Crystal; Case; Theory; Remark; Result
clean tungsten (110) surface; "reaction HfCl4 → HfCl3* + Cl* at a full inhibitor layer of butyltrihydroxysilane (bound by Si(nBu)(OH)3 → SiC4H11O3* + ½ H2; 5.4 per nm²), less one molecule per cell,, 1.48 nm² cell"; optB88-vdW//r2SCAN+rVV10; "not checked against measurements; the inhibitors move aside, over an unknown barrier; the reference layer relaxed to a lower form; the top may be a constrained point on the way into the layer"; "ΔE_TS (vs. separated reactants) 1.98 eV; increase in TS energy caused by the inhibitor, relative to the uninhibited surface, each at its best site 4.42 eV"
amorphous WO3 with an OH density of 4.1 nm⁻², as a model of native W oxide; "reaction O-[C4H13NSi]* + MoO2Cl2 → O-MoOCl2(O[C4H13NSi])* at a full inhibitor layer of bis(dimethylamino)dimethylsilane (bound by SiMe2(NMe2)2 + 2 H* → SiC4H13N* + C2H7N; 2.0 per nm²), less one molecule per cell,, 1.46 nm² cell"; HSE06-D3(BJ)//r2SCAN+rVV10; "not checked against measurements; one patch of a glass that a learned potential made"; "ΔE_TS (vs. separated reactants) 0.35 eV; barrier height measured from the adsorbed state 1.80 eV; ΔE, separated reactants → adsorbed products -0.21 eV"
clean ruthenium (0001) surface; "reaction [C6H13S]* + RuO4 → [C6H13S]ORuO3* at a full inhibitor layer of hexanethiol (bound by HexSH → C6H13S* + ½ H2; 5.7 per nm²), 1.57 nm² cell"; rev-vdW-DF2//r2SCAN+rVV10; "not checked against measurements; the top may be a constrained point on the way into the layer"; ΔE_TS (vs. separated reactants) 0.03 eV
amorphous Si3N4 with surface densities of 4.3 NH2 and 4.3 NH per nm²; "reaction N-H* + HfCl4 → N-HfCl3* + HCl at a full inhibitor layer of benzenethiol (bound by PhSH + NH2* → C6H5S* + NH3; 3.4 per nm²), less one molecule per cell,, 1.16 nm² cell"; r2SCAN+rVV10; "not checked against measurements; its edge-sharing tetrahedra may be unusually reactive; one patch of a glass that a learned potential made; the slab has a lower form"; "ΔE_TS (vs. separated reactants) 0.12 eV; barrier height measured from the adsorbed state 1.47 eV; increase in TS energy caused by the inhibitor, relative to the uninhibited surface, each at its best site 1.41 eV; ΔE, separated reactants → adsorbed products -0.38 eV; ΔE, separated reactants → separated products 0.08 eV"
glassy InGaZnO4; reaction In-O + H2O → In-OH + H-O of one molecule with one In-O bond, lowest found in a search over such bonds; rev-vdW-DF2 on r2SCAN+rVV10 geometries; "barely checked against measurements; a learned potential made the glass; probably about 0.2 eV too low, to judge by coupled cluster on molecules; the search is unsure in glasses with a metal; the molecule may have easier ways to react; the attacked bond doesn't fully break"; energy of the transition state with respect to the separated reactants (free molecule and glass) 0.09 eV
amorphous HfO2 with 6.7 OH/nm²; "reaction HfCl4 → HfCl3* + Cl* at a full inhibitor layer of benzenethiol (bound by PhSH + OH* → C6H5S* + H2O; 4.2 per nm²), less one molecule per cell,, 1.19 nm² cell"; optB88-vdW//r2SCAN+rVV10; "not checked against measurements; one patch of a glass that a learned potential made; the top may be a constrained point on the way into the layer"; "ΔE_TS (vs. separated reactants) -0.46 eV; barrier height measured from the adsorbed state 0.80 eV; increase in TS energy caused by the inhibitor, relative to the uninhibited surface, each at its best site 1.54 eV"
organosilicate glass (SiCOH) with CH3/Si = 1/3 (Si30C10O55H30 model); reaction Si-O + H2 → Si-H + H-O of one molecule with one Si-O bond, at one 1.6 Å bond picked as typical, with the attacked Si bonded to 4 O, and the leaving O to 2 Si at an angle of 164° to the bond; PBE0-D3(BJ) on r2SCAN+rVV10 geometries; "barely checked against measurements; the glass is a bond-switching model; probably about 0.2 eV too low, to judge by coupled cluster on molecules"; "energy of the transition state with respect to the separated reactants (free molecule and glass) 2.65 eV; activation energy relative to the molecule's lowest-energy state next to the bond 2.72 eV"
wurtzite CoO(0001) with 5.7 bridging OH per nm² (a model of cobalt's native oxide); "reaction Ru(EtCp)2 → C14H17Ru* + H* (by C-H scission; Ru(EtCp)2 = bis(ethylcyclopentadienyl)ruthenium) at a full inhibitor layer of aniline (bound by aniline + OH* → C6H6N* + H2O; 3.6 per nm²), 1.40 nm² cell"; r2SCAN+rVV10; "not checked against measurements; an unconfirmed saddle"; "ΔE_TS (vs. separated reactants) 0.94 eV; barrier height measured from the adsorbed state 1.70 eV; increase in TS energy caused by the inhibitor, relative to the uninhibited surface, each at its best site 0.84 eV"
clean copper (111) surface; "reaction Ru(tmm)(CO)3 → Ru(CO)3* + tmm* (Ru(tmm)(CO)3 = tricarbonyl(trimethylenemethane)ruthenium) at a full inhibitor layer of butylphosphonic acid (bound by BuPO3H2 → PC4H10O3* + ½ H2; 5.4 per nm²), 1.48 nm² cell"; r2SCAN+rVV10; "not checked against measurements; a surface atom is drawn up, over an unknown barrier; from a constrained structure, not a true saddle; its electronic state is in doubt"; "ΔE_TS (vs. separated reactants) 3.10 eV; barrier height measured from the adsorbed state 3.48 eV; increase in TS energy caused by the inhibitor, relative to the uninhibited surface, each at its best site 3.64 eV"
amorphous Al2O3 with 7.2 OH per nm²; "reaction O-H* + MoOCl4 → O-MoOCl3* + HCl at a full inhibitor layer of bis(dimethylamino)dimethylsilane (bound by SiMe2(NMe2)2 + H* → SiC4H12N* + C2H7N; 1.8 per nm²), 1.11 nm² cell"; r2SCAN+rVV10; "not checked against measurements; from a constrained structure, not a true saddle; one patch of a glass that a learned potential made; the products lie above the transition state; the slab has a lower form"; "ΔE_TS (vs. separated reactants) -0.79 eV; increase in TS energy caused by the inhibitor, relative to the uninhibited surface, each at its best site 0.48 eV"
m-ZrO2(-111) hydroxylated with 4.5 bridging OH nm⁻²; "reaction [C6H6N]* + Ru(tmm)(CO)3 → [C6H6N]Ru(tmm)(CO)2* + CO (Ru(tmm)(CO)3 = tricarbonyl(trimethylenemethane)ruthenium) at a full inhibitor layer of aniline (bound by aniline + OH* → C6H6N* + H2O; 2.3 per nm²), 1.33 nm² cell"; HSE06-D3(BJ)//r2SCAN+rVV10; "not checked against measurements; an unconfirmed saddle"; "ΔE_TS (vs. separated reactants) 1.07 eV; barrier height measured from the adsorbed state 1.96 eV"
hydrogenated a-SiCN containing 39 atom % H (Si36N22C28H54 supercell); reaction Si-H + NH3 → Si-NH2 + H2 of one molecule with one Si-H bond, lowest found in a search over such bonds; rev-vdW-DF2 on r2SCAN+rVV10 geometries; "barely checked against measurements; the glass is a bond-switching model; probably about 0.2 eV too low, to judge by coupled cluster on molecules"; energy of the transition state with respect to the separated reactants (free molecule and glass) 0.77 eV
methylated amorphous SiO2 (a model of SiOCH), with 2.8 Si-CH3 and 1.4 OH per nm²; "reaction [C5H9O2]* + Ru(tmm)(CO)3 → [C5H9O2]Ru(tmm)(CO)2* + CO (Ru(tmm)(CO)3 = tricarbonyl(trimethylenemethane)ruthenium) at a full inhibitor layer of pivalic acid (bound by tBuCOOH + OH* → C5H9O2* + H2O; 0.7 per nm²), 1.45 nm² cell"; r2SCAN+rVV10; "not checked against measurements; an unconfirmed saddle; one patch of a glass that a learned potential made; the slab may have a lower form"; "ΔE_TS (vs. separated reactants) 1.63 eV; barrier height measured from the adsorbed state 2.18 eV"
native copper oxide modeled as Cu2O(100) with 5.6 bridging OH nm⁻²; "reaction Ru(EtCp)2 → C14H17Ru* + H* (by C-H scission, and then H2O leaves to the gas; Ru(EtCp)2 = bis(ethylcyclopentadienyl)ruthenium) at a full inhibitor layer of (dimethylamino)trimethylsilane (bound by SiMe3(NMe2) + H* → SiC3H9* + C2H7N; 2.8 per nm²), 1.43 nm² cell"; rev-vdW-DF2//r2SCAN+rVV10; "not checked against measurements; a higher saddle may lie on the way; a surface atom is drawn up, over an unknown barrier; an unconfirmed saddle"; "ΔE_TS (vs. separated reactants) 2.36 eV; barrier height measured from the adsorbed state 2.99 eV; increase in TS energy caused by the inhibitor, relative to the uninhibited surface, each at its best site 1.66 eV"
amorphous SiO2 with one OH group to six Si (modelled as Si36O75H6); reaction Si-O + NH3 → Si-NH2 + H-O of one molecule with one Si-O bond, mean over 3 typical bonds; PBE0-D3(BJ) on r2SCAN+rVV10 geometries; "barely checked against measurements; the glass is a bond-switching model; probably about 0.2 eV too low, to judge by coupled cluster on molecules"; "energy of the transition state with respect to the separated reactants (free molecule and glass) 1.64 eV; activation energy relative to the molecule's lowest-energy state next to the bond 1.91 eV"
a-MoO3 with 4.1 OH/nm² (Mo native oxide model); reaction O-H* + Hf(MeCp)2Me(OMe) → O-Hf(MeCp)2Me* + MeOH (Hf(MeCp)2Me(OMe) = methoxo(methyl)bis(methylcyclopentadienyl)hafnium), 1.46 nm² cell; r2SCAN+rVV10; "this method missed its lab check on barriers; from a constrained structure, not a true saddle; one patch of a glass that a learned potential made"; ΔE_TS (vs. separated reactants) -0.96 eV
glassy HfSiO4; reaction Hf-O + HCl → Hf-Cl + H-O of one molecule with one Hf-O bond, at one 1.99 Å bond picked for a low transition state, with the attacked Hf bonded to 5 O, and the leaving O to 1 Si and 1 Hf at an angle of 109° to the bond; r2SCAN+rVV10; "barely checked against measurements; a learned potential made the glass; probably about 0.2 eV too low, to judge by coupled cluster on molecules; the search is unsure in glasses with a metal; the attacked bond doesn't fully break"; "energy of the transition state with respect to the separated reactants (free molecule and glass) -0.32 eV; activation energy relative to the molecule's lowest-energy state next to the bond 0.21 eV"
amorphous Ta2O5 with 4.7 OH/nm²; "reaction O-[C5H13O2Si]* + HfCl4 → O-HfCl3* + [C5H13O2Si]Cl at a full inhibitor layer of trimethoxy(propyl)silane (bound by Si(nPr)(OMe)3 + H* → SiC5H13O2* + CH4O; 1.6 per nm²), less one molecule per cell,, 1.27 nm² cell"; HSE06-D3(BJ)//r2SCAN+rVV10; "not checked against measurements; one patch of a glass that a learned potential made; the slab has a lower form"; "ΔE_TS (vs. separated reactants) 0.55 eV; barrier height measured from the adsorbed state 2.49 eV; ΔE, separated reactants → adsorbed products -1.06 eV; ΔE, separated reactants → separated products 0.07 eV"
FSG dielectric (SiOF) with [F] = 7 at.% (Si36F8O68); reaction Si-O + NH3 → Si-NH2 + H-O of one molecule with one Si-O bond, at one 1.61 Å bond picked for a low transition state, with the attacked Si bonded to 1 F and 3 O, and the leaving O to 2 Si at an angle of 135° to the bond; r2SCAN on r2SCAN+rVV10 geometries; "barely checked against measurements; the glass is a bond-switching model; probably about 0.2 eV too low, to judge by coupled cluster on molecules"; energy of the transition state with respect to the separated reactants (free molecule and glass) 0.89 eV
OH/H-terminated Si(100)-(2×1) (one of each per dimer, all OH on the same side of the dimer row); "reaction Si-H* + Ru(EtCp)2 → Si-Ru(EtCp)* + EtCpH (Ru(EtCp)2 = bis(ethylcyclopentadienyl)ruthenium) at a full inhibitor layer of (dimethylamino)trimethylsilane (bound by SiMe3(NMe2) + H* → SiC3H9* + C2H7N; 3.4 per nm²), less one molecule per cell,, 1.18 nm² cell"; optB88-vdW//r2SCAN+rVV10; not checked against measurements; "ΔE_TS (vs. separated reactants) 2.25 eV; barrier height measured from the adsorbed state 3.51 eV; ΔE, separated reactants → adsorbed products 1.20 eV; ΔE, separated reactants → separated products 1.10 eV"
organosilicate glass (SiCOH) with CH3/Si = 2/3 (Si27C18O45H54 model); reaction Si-O + HF → Si-F + H-O of one molecule with one Si-O bond, mean over 3 typical bonds; r2SCAN on r2SCAN+rVV10 geometries; "barely checked against measurements; the glass is a bond-switching model; probably about 0.2 eV too low, to judge by coupled cluster on molecules"; "energy of the transition state with respect to the separated reactants (free molecule and glass) 1.03 eV; activation energy relative to the molecule's lowest-energy state next to the bond 1.13 eV"
bare TiN(100); "reaction Ru(dmbd)(CO)3 → Ru(CO)3* + dmbd* (Ru(dmbd)(CO)3 = tricarbonyl(2,3-dimethylbutadiene)ruthenium) at a full inhibitor layer of butanethiol (bound by BuSH → C4H9S* + ½ H2; 5.6 per nm²), 1.78 nm² cell"; rev-vdW-DF2//r2SCAN+rVV10; "not checked against measurements; from a constrained structure, not a true saddle; the inhibitors move aside, over an unknown barrier; the reference layer relaxed to a lower form"; "ΔE_TS (vs. separated reactants) 6.36 eV; increase in TS energy caused by the inhibitor, relative to the uninhibited surface, each at its best site 6.85 eV"
amorphous Si40O40N18C10H14 cell representing SiOCN with 11 at.% H; reaction Si-C + H2O → Si-OH + H-C of one molecule with one Si-C bond, lowest found in a search over such bonds; r2SCAN+rVV10; "barely checked against measurements; the glass is a bond-switching model; probably about 0.2 eV too low, to judge by coupled cluster on molecules"; energy of the transition state with respect to the separated reactants (free molecule and glass) 0.39 eV
phosphosilicate glass with one P to eight Si (modelled as Si32P4O74); reaction P-O + HCl → P-Cl + H-O of one molecule with one P-O bond, at one 1.57 Å bond picked as typical, with the attacked P bonded to 4 O, and the leaving O to 1 P and 1 Si at an angle of 134° to the bond; PBE0-D3(BJ) on r2SCAN+rVV10 geometries; "barely checked against measurements; the glass is a bond-switching model; probably about 0.2 eV too low, to judge by coupled cluster on molecules"; "energy of the transition state with respect to the separated reactants (free molecule and glass) 2.28 eV; activation energy relative to the molecule's lowest-energy state next to the bond 2.69 eV"